When TiSi2 (Fddd) (C54 structure, axes b < a < c, in hydrostatic tension) is calculated with r2SCAN meta-GGA, the distance between the Ti-Si neighbours that the load stretches most (at 0% mean linear strain) is 2.778 Å, the distance between the Ti-Si neighbours that the load stretches most (at 0.8% mean linear strain) is 2.807 Å, the distance between the Ti-Si neighbours that the load stretches most (at 2% mean linear strain) is 2.852 Å, the distance between the Ti-Si neighbours that the load stretches most (at 4% mean linear strain) is 2.932 Å, the distance between the Ti-Si neighbours that the load stretches most (at 6% mean linear strain) is 3.016 Å and the distance between the Ti-Si neighbours that the load stretches most (at 8% mean linear strain) is 3.107 Å.